Sn3GeS6SeTe (Cm) | r2SCAN | volume: 24.4 Å³/atom
Rb2NaAs (Cmcm) | MACE-MPA-0 (machine-learned potential) | volume: 37.3 Å³/atom
Ca3Ni7Ge2 (R-3m) | PBEsol | volume: 14.8 Å³/atom
BaInTaO5 (C2/c) | HSE06 | volume: 15.7 Å³/atom
Al6P2As3Sb (Pmm2) | SCAN+rVV10 | volume: 22.8 Å³/atom
TaRu3Ge2 (P4/mmm) | PET-OMAD-S (machine-learned potential) | volume: 14.1 Å³/atom
Cd2HgZn2Se5 (R3m) | HSE06 | volume: 26.7 Å³/atom
MgZr3Ir2NiAlGa (Pm) | PBEsol | volume: 16.8 Å³/atom